Computed values

Within a mean-field microkinetic model on rev-vdW-DF2 (worse than guessing on published processes), thermal ALD of MoSi2 on Si-terminated hexagonal MoSi2(10-11) from MoI4, then SiHCl3, then H2 (doses: 10 Pa for 2 s then 100 Pa for 10 s then 100 Pa for 10 s, with 5 s purges) (remark: this model missed its lab check; growth from the precursor alone may be false; saturation is unsure, as dense layers rebuild the surface; no growth of MoSi2, with solid MoI2 favoured; that may be false, as this functional puts deposition too far uphill) is found to have a net areal density of Mo atoms added per cycle at 100 °C of 0.026 atoms/nm² and a net areal density of Si atoms added per cycle at 100 °C of 0.00 atoms/nm².